First-principles data

formula  space group  functional  mean Bader basin volume (Ag) [Å³]  mean Bader basin volume (S) [Å³]  mean Bader basin volume (O) [Å³]
Ag2SO3  P21/c  r²SCAN  19.3  8.9  13.5